First-principles data

At the r2SCAN meta-GGA level, Sc2FeB6 (Pbam) shows a mean Bader charge (Sc) of 1.66 e, a mean Bader charge (Fe) of 0.37 e and a mean Bader charge (B) of -0.61 e.

According to r2SCAN meta-GGA, ScTiTa2C4 (P2/m) has a mean Bader charge (Sc) of 1.71 e, a mean Bader charge (Ti) of 1.80 e, a mean Bader charge (Ta) of 2.08 e and a mean Bader charge (C) of -1.92 e.

According to r2SCAN meta-GGA, Ti6CuGa2 (P-62m) has a mean Bader charge (Ti) of 0.91 e, a mean Bader charge (Cu) of -2.02 e and a mean Bader charge (Ga) of -1.72 e.

According to r2SCAN+U, AlTiO3 (P1) has a mean Bader charge (Al) of 2.59 e, a mean Bader charge (Ti) of 2.04 e and a mean Bader charge (O) of -1.54 e.